Simulation summary

Q: What does r2SCAN+rVV10 give for Bi7InS12 (Pm)?
A: The net magnetization is 0.00 Bohr magnetons per atom.

Task: estimate the DFT (r2SCAN) result for monoclinic Bi₂O₃ (bismuth trioxide) (C2, no. 5).
Answer: theoretical density 8.52 g/cm³, energy relative to competing phases 38 meV atom⁻¹ and cohesive energy per atom 3.86 eV/atom
Measurements on Bi2O3 (P21/c) find a cohesive energy of 3.61 eV per atom (heats of formation). Measurements on Bi2O3 (α, P21/c) find a density of 9.4 g/cm³ (X-ray density).

Task: estimate the r2SCAN+rVV10 result for tetragonal BaAg₂SiTe₄ (I-42m, no. 121).
Answer: net magnetization 0.00 Bohr magnetons per atom

Task: estimate the r2SCAN+rVV10 result for a (0001) slab of trigonal PdTe₂ (palladium ditelluride) (P-3m1, no. 164).
Answer: vacuum work function 4.88 eV

Q: What does hybrid DFT (HSE06) give for trigonal Mg₃Nb₆O₁₁ (P-3m1, no. 164)?
A: The calculated direct band gap is 1.71 eV, the bandgap calculated with spin–orbit coupling (SOC) is 1.18 eV, the theoretical density is 5.72 g/cm³ and the energy relative to competing phases is -24 meV atom⁻¹.

Q: What does DFT (r2SCAN) give for hexagonal Hf₅Sb₄ (P6₃/mcm, no. 193)?
A: The theoretical density is 11.78 g/cm³, the energy relative to competing phases is 92 meV atom⁻¹, the cohesive energy per atom is 5.17 eV/atom and the N(E_F) is 0.68 per eV per atom.

Task: estimate the r2SCAN+rVV10 result for a (010) slab of orthorhombic Tl₂WO₄ (thallium(I) tungstate) (P2₁2₁2₁, no. 19).
Answer: specific surface energy 0.35 J/m2

Q: What does a learned potential, on a structure that the potential relaxed and DFT didn't give for cubic Bi₄Cr₆O₁₉ (I23, no. 197)?
A: The MLIP-relaxed volume (no DFT relaxation) is 11.05 A^3/atom, the energy of formation ΔE_f from a machine-learned interatomic potential at the geometry optimized with that potential rather than DFT is -1.576 eV/atom and the energy relative to competing phases from a machine-learning potential, on a geometry optimized with the potential but not with DFT is 139 meV atom⁻¹.